DFT results

| formula | space group | case | theory | remark | result |
|---|---|---|---|---|---|
| Al₅Ba₃ | P6₃/mmc | after r2SCAN structural relaxation | GGA-PBEsol | - | ballistic-limit conductance per cross-sectional area, current crossing the (0001) plane 0.257 ×10¹⁵ S/m²; ballistic-limit conductance per cross-sectional area, current crossing the (101̄0) plane 0.177 ×10¹⁵ S/m²; ballistic-limit conductance per cross-sectional area, current crossing the (112̄0) plane 0.179 ×10¹⁵ S/m²; ballistic-limit conductance per cross-sectional area, current crossing the (101̄1) plane 0.202 ×10¹⁵ S/m² |
| alpha-ThSi2-type lanthanum disilicide | - | after r2SCAN structural relaxation | r²SCAN | - | ballistic-limit conductance per cross-sectional area, current crossing the (001) plane 0.498 ×10¹⁵ S/m²; ballistic-limit conductance per cross-sectional area, current crossing the (100) plane 0.533 ×10¹⁵ S/m²; ballistic-limit conductance per cross-sectional area, current crossing the (110) plane 0.539 ×10¹⁵ S/m²; ballistic-limit conductance per cross-sectional area, current crossing the (101) plane 0.522 ×10¹⁵ S/m²; ballistic-limit conductance per cross-sectional area, current crossing the (111) plane 0.538 ×10¹⁵ S/m² |
| SnIrY | Pnma | r2SCAN-relaxed structure, b < a < c | LAK | - | ballistic-limit conductance per cross-sectional area, current crossing the (001) plane 0.280 ×10¹⁵ S/m²; ballistic-limit conductance per cross-sectional area, current crossing the (100) plane 0.480 ×10¹⁵ S/m²; ballistic-limit conductance per cross-sectional area, current crossing the (010) plane 0.436 ×10¹⁵ S/m²; ballistic-limit conductance per cross-sectional area, current crossing the (110) plane 0.473 ×10¹⁵ S/m²; ballistic-limit conductance per cross-sectional area, current crossing the (101) plane 0.438 ×10¹⁵ S/m²; ballistic-limit conductance per cross-sectional area, current crossing the (011) plane 0.406 ×10¹⁵ S/m² |
| delta′-LiAl₃ | Pm3̄m | - | TASK | not checked against measurements | ballistic-limit conductance per cross-sectional area, current crossing the (001) plane 0.860 ×10¹⁵ S/m²; ballistic-limit conductance per cross-sectional area, current crossing the (110) plane 0.865 ×10¹⁵ S/m²; ballistic-limit conductance per cross-sectional area, current crossing the (111) plane 0.843 ×10¹⁵ S/m²; orientation-averaged ballistic conductance per unit area 0.861 ×10¹⁵ S/m² |
| NbRuB | Pmma | r2SCAN structure, axes b < c < a | r²SCAN | - | ballistic-limit conductance per cross-sectional area, current crossing the (001) plane 0.285 ×10¹⁵ S/m²; ballistic-limit conductance per cross-sectional area, current crossing the (100) plane 0.363 ×10¹⁵ S/m²; ballistic-limit conductance per cross-sectional area, current crossing the (010) plane 0.740 ×10¹⁵ S/m²; ballistic-limit conductance per cross-sectional area, current crossing the (110) plane 0.722 ×10¹⁵ S/m²; ballistic-limit conductance per cross-sectional area, current crossing the (101) plane 0.324 ×10¹⁵ S/m²; ballistic-limit conductance per cross-sectional area, current crossing the (011) plane 0.678 ×10¹⁵ S/m² |
| LuPtAl | Pnma | r2SCAN structure, axes b < a < c | HSE | - | ballistic-limit conductance per cross-sectional area, current crossing the (111) plane 0.426 ×10¹⁵ S/m² |
| LiCu2Ge | Fm-3m | - | TASK | not checked against measurements | ballistic-limit conductance per cross-sectional area, current crossing the (001) plane 0.806 ×10¹⁵ S/m²; ballistic-limit conductance per cross-sectional area, current crossing the (110) plane 0.788 ×10¹⁵ S/m²; ballistic-limit conductance per cross-sectional area, current crossing the (111) plane 0.806 ×10¹⁵ S/m²; orientation-averaged ballistic conductance per unit area 0.799 ×10¹⁵ S/m² |
| Mg₂BaLi₂Ge₂ | R3̄m | after r2SCAN structural relaxation | GGA-PBEsol | - | ballistic-limit conductance per cross-sectional area, current crossing the (0001) plane 0.0818 ×10¹⁵ S/m²; ballistic-limit conductance per cross-sectional area, current crossing the (101̄0) plane 0.0855 ×10¹⁵ S/m²; ballistic-limit conductance per cross-sectional area, current crossing the (112̄0) plane 0.0859 ×10¹⁵ S/m²; ballistic-limit conductance per cross-sectional area, current crossing the (101̄1) plane 0.0855 ×10¹⁵ S/m² |
| Li2AuIn | F-43m | r2SCAN structure | HSE | - | ballistic-limit conductance per cross-sectional area, current crossing the (001) plane 0.779 ×10¹⁵ S/m²; ballistic-limit conductance per cross-sectional area, current crossing the (110) plane 0.756 ×10¹⁵ S/m²; ballistic-limit conductance per cross-sectional area, current crossing the (111) plane 0.775 ×10¹⁵ S/m² |
| AlPdLu | P6̄2m | - | TASK | not checked against measurements; the lattice has imaginary phonons at 295 K in one or more functionals | ballistic-limit conductance per cross-sectional area, current crossing the (0001) plane 0.756 ×10¹⁵ S/m²; ballistic-limit conductance per cross-sectional area, current crossing the (101̄0) plane 0.463 ×10¹⁵ S/m²; ballistic-limit conductance per cross-sectional area, current crossing the (112̄0) plane 0.472 ×10¹⁵ S/m²; ballistic-limit conductance per cross-sectional area, current crossing the (101̄1) plane 0.759 ×10¹⁵ S/m²; orientation-averaged ballistic conductance per unit area 0.631 ×10¹⁵ S/m² |
| LaIrIn5 | P4/mmm | r2SCAN structure | LAK | - | ballistic-limit conductance per cross-sectional area, current crossing the (001) plane 0.309 ×10¹⁵ S/m²; ballistic-limit conductance per cross-sectional area, current crossing the (100) plane 0.405 ×10¹⁵ S/m²; ballistic-limit conductance per cross-sectional area, current crossing the (110) plane 0.443 ×10¹⁵ S/m²; ballistic-limit conductance per cross-sectional area, current crossing the (101) plane 0.398 ×10¹⁵ S/m²; ballistic-limit conductance per cross-sectional area, current crossing the (111) plane 0.427 ×10¹⁵ S/m² |
| α-diniobium carbide | Pnma | structure optimized with r2SCAN, axes chosen so that a > c > b | r²SCAN | - | ballistic-limit conductance per cross-sectional area, current crossing the (001) plane 0.218 ×10¹⁵ S/m²; ballistic-limit conductance per cross-sectional area, current crossing the (100) plane 0.174 ×10¹⁵ S/m²; ballistic-limit conductance per cross-sectional area, current crossing the (010) plane 0.177 ×10¹⁵ S/m²; ballistic-limit conductance per cross-sectional area, current crossing the (110) plane 0.178 ×10¹⁵ S/m²; ballistic-limit conductance per cross-sectional area, current crossing the (101) plane 0.213 ×10¹⁵ S/m²; ballistic-limit conductance per cross-sectional area, current crossing the (011) plane 0.191 ×10¹⁵ S/m² |
| magnesium (Mg) | I4/mmm | after r2SCAN structural relaxation | GGA-PBEsol | in the main functional it relaxed into a higher symmetry; the lattice has imaginary phonons at 295 K in one or more functionals | ballistic-limit conductance per cross-sectional area, current crossing the (001) plane 0.984 ×10¹⁵ S/m²; ballistic-limit conductance per cross-sectional area, current crossing the (100) plane 0.983 ×10¹⁵ S/m²; ballistic-limit conductance per cross-sectional area, current crossing the (110) plane 0.985 ×10¹⁵ S/m²; ballistic-limit conductance per cross-sectional area, current crossing the (101) plane 0.981 ×10¹⁵ S/m²; ballistic-limit conductance per cross-sectional area, current crossing the (111) plane 0.984 ×10¹⁵ S/m² |
| HfSb | Cmcm | relaxed using the r2SCAN functional, a the shortest axis and c the longest | r²SCAN | - | ballistic-limit conductance per cross-sectional area, current crossing the (001) plane 0.272 ×10¹⁵ S/m²; ballistic-limit conductance per cross-sectional area, current crossing the (100) plane 0.283 ×10¹⁵ S/m²; ballistic-limit conductance per cross-sectional area, current crossing the (010) plane 0.247 ×10¹⁵ S/m²; ballistic-limit conductance per cross-sectional area, current crossing the (110) plane 0.275 ×10¹⁵ S/m²; ballistic-limit conductance per cross-sectional area, current crossing the (101) plane 0.280 ×10¹⁵ S/m²; ballistic-limit conductance per cross-sectional area, current crossing the (011) plane 0.265 ×10¹⁵ S/m² |
| MgBaGe | P4/nmm | after r2SCAN structural relaxation | LAK | its Fermi surface is small, so slight doping could change this greatly | ballistic-limit conductance per cross-sectional area, current crossing the (001) plane 0.0313 ×10¹⁵ S/m²; ballistic-limit conductance per cross-sectional area, current crossing the (100) plane 0.0524 ×10¹⁵ S/m²; ballistic-limit conductance per cross-sectional area, current crossing the (110) plane 0.0500 ×10¹⁵ S/m²; ballistic-limit conductance per cross-sectional area, current crossing the (101) plane 0.0472 ×10¹⁵ S/m²; ballistic-limit conductance per cross-sectional area, current crossing the (111) plane 0.0482 ×10¹⁵ S/m² |
| Ti₆Ge₅ | Ibam | r2SCAN-optimized geometry with lattice parameters c < a < b | HSE | - | ballistic-limit conductance per cross-sectional area, current crossing the (111) plane 0.357 ×10¹⁵ S/m² |